Calculated properties

formula  space group  case  functional  remark  ΔE$_{sub}$ [eV]
PdIn  Pm$\bar{3}$m  substitutional calcium on the indium site, 1 out of 16  WC  doubtful: it includes the strain energy of another functional's geometry  -0.89
La$_{2}$Zr$_{2}$GeO$_{9}$  C2/m  substitutional fluorine on the oxygen site (site 7 of 7), 1 out of 18  SevenNet-0 (machine-learned potential)  -  0.05
Hf$_{3}$Zr$_{2}$CN$_{4}$  I4/mmm  substitutional tantalum on the zirconium site, 1 out of 10  r2SCAN+SOC  doubtful: it includes the strain energy of another functional's geometry  1.68
ScVO$_{4}$  C2/c  substitutional silver on the vanadium site, 1 out of 4  optPBE-vdW  -  11.30